{"formula": "(110) RuNi₂Cu surface", "sg": "P4/mmm", "case": "3.6 Å film", "xc": "DFT-LDA", "surface energy per unit area [J m⁻²]": 3.09}